Formula	System	Method	Remark	Largest free energy barrier at 25 °C measured from the reactants or any preceding minimum [kJ mol⁻¹]	log10(k<sub>Eyring</sub>/s⁻¹) per bond at 25 °C with 1 mol/L etchant
aqueous Si-O scission with OH⁻ as the etching species (Si(OH)<sub>3</sub>-OSiH<sub>3</sub> cluster for SiO<sub>2</sub>)	no further explicit waters, etchant at 1 mol/L, associative path	DLPNO-CCSD(T)/CBS//B3LYP-D4 plus ωB97M-V/SMD solvation	this method missed its lab check; with so few waters the separated reactants lie too high, so the etchant seems too reactive	56.8	2.8